Simulation summary

rev-vdW-DF2//r²SCAN+rVV10 predicts that RuCp2 adsorbed on bare anatase TiO2(001) (molecular adsorbate, areal density 0.78 nm⁻²) (remark: not checked against measurements; the real surface's reconstruction is left out; the surface is metastable, as it has a lower form; a bond of the surface opens) has an adsorption energy E_ads (negative = exothermic) of -0.63 eV.

r²SCAN+rVV10 gives the etch step (*N)2Si(OH)2 + H2O(g) + H2O(g) → (*N)Si(OH)3 + *NH + H2O(g) (H2O breaking the Si-N back bond, with a second H2O as the proton's relay; once the site has reacted with 1 H2O; the site also has a dative bond to *NH2) on NH₂/NH-terminated β-Si₃N₄(0001) (6.0 NH₂/nm², 6.0 NH/nm²) (1.50 nm² supercell) (remark: includes the relief of any strain from the step before; other bonds change too) a zero-point contribution to ΔE_rxn from separated reactants to separated products of 0.06 eV.

r²SCAN on HSE06 geometries predicts that the Ba_Hf-Zr_Hf complex in m-HfO₂ (charge -1, spin 1/2, about C1 symmetry, nucleus: Zr with 7 O at 1.93 to 2.28 Å, part of the defect, 4.68 Å from the atom with the most spin) (remark: this charge is never the stable one) has an e²qQ/h (⁹¹Zr) of 39.2 MHz and a ∫(ρ↑ − ρ↓) dV over the atom's Voronoi cell of 0.000 electrons.

rev-vdW-DF2 gives an ordered monolayer of the phosphonic acid C7H9O3P (R-PO(OH)2 → RPO3H* + ½ H2, R = benzyl) on bare Ru(0001) (3.97 molecules per nm², 2 per cell) an average number of bonds to the surface of 3 per molecule and a mean d(O_mol–Ru_surf) of 2.24 Å.

PBEsol (partly with r²SCAN force constants) + T-matrix and Boltzmann transport predicts that Asᵢ in GaN (charge state +3, free-carrier scattering neglected, defect concentration 1 × 10²⁰ cm⁻³, directionally averaged) (remark: the same calculation in r2SCAN missed its lab check on dopants that give free carriers; the defect's scattering is probably a little low; rough, as an atom is too loosely held to be harmonic) has a lattice thermal conductivity κ_L at 300 K for a boundary mean free path of 20 nm of 12.7 W/(m K), a lattice thermal conductivity κ_L at 300 K for a boundary mean free path of 100 nm of 23.8 W/(m K) and a lattice thermal conductivity κ_L at 300 K for a boundary mean free path of 1000 nm of 40.2 W/(m K).

PBEsol ΔSCF on r²SCAN geometries gives the Zr_Sc-Zr_Sc complex in cubic Sc₂O₃ (charge 0, on the Sc site with 6 O at 2.08 to 2.16 Å, atom: Sc with 6 O at 2.08 to 2.32 Å, 3.4 Å from the defect) (remark: such values missed their lab check, which had only other elements; less sure, as charge may have moved towards the hole) a ΔE_B(Sc 2p) relative to the same site in the perfect lattice of -1.27 eV and a Sc 2p XPS chemical shift vs. the mean of all scandium sites in the defect-free crystal of -1.29 eV.

HSE06-D3//r²SCAN+rVV10 predicts that SiHMe3 adsorbed on bare hexagonal La2O3(0001) (molecular adsorbate, areal density 0.83 nm⁻²) (remark: not checked against measurements; at best metastable, as a reacted form is lower in r2SCAN+rVV10) has an adsorption energy E_ads (negative = exothermic) of -0.69 eV.

r2SCAN predicts that an O atom (bonded to 1 Ga and 2 Zn; 3.56 Å from the defect) at an O vacancy holding one H (charge +1; as H on metal; the missing O was bonded to 3 Ga; nearest metals Ga at 1.8 Å, Ga at 2.3 Å, Ga at 3.1 Å, Zn at 3.1 Å and Ga at 3.5 Å) in amorphous Ga-Zn oxide (Ga:Zn = 5:1) (remark: not checked against measurements; a learned potential made the glass; without the cell's charged background, about 0.2 eV higher per unit of positive charge; with the core hole its sign may differ) has an O 1s binding energy shift without final-state effects, relative to the O average in the defect-free film of -0.05 eV and an O 1s binding energy shift in the initial-state approximation, relative to the same atom without the defect of 0.40 eV.